When PbSiC$_{2}$ (space group P-4m2) is calculated with HSE06, the calculated bandgap is 1.85 eV.
When the (11-20) surface of Co2PtNi2 (space group R3m) (5.1 Å film) is calculated with r2SCAN (remark: doubtful: it includes the strain energy of another functional's geometry), the surface energy is 2.15 J m-2.
We ran PBE+D3(BJ) on As replacing Se (AsSe) in SiSeS (space group Pban) (1 out of 16) and found that its substitutional energy is 1.60 eV.
We ran LDA on a 2D sheet of 3R-MoS$_{2}$ (space group R3m) (3 layers thick) and found that its calculated bandgap is 0.95 eV.
When a neutral Se vacancy (site 3 of 3) in WMo3Se3Te5 (space group P3m1) (36-atom cell) is calculated with r2SCAN+rVV10 (remark: doubtful), the cell spin magnetic moment is 0.121 μ_B and the highest spin moment of any atom is 0.036 μ_B.
When the (110) surface of AlSb (F-43m) is measured, the electron affinity is 3.65 eV (single crystal, (110) face, photoelectric threshold minus gap). When an AlSb(110) slab (space group F-43m) (film thickness 8.8 Å) is calculated with SCAN, the electron affinity (EA) is 4.13 eV.
When the (100) surface of SrCa5 (space group C2/m) (6.5 Å film) is calculated with r2SCAN, the work function φ is 2.87 eV.
When a (0001) film of AgCu3O2 (about 12 Å thick (on the ordered crystal's own axes), with Se for the outermost O) is calculated with PBE (remark: doubtful), the vertical distance between the top and bottom atoms is 12.54 Å.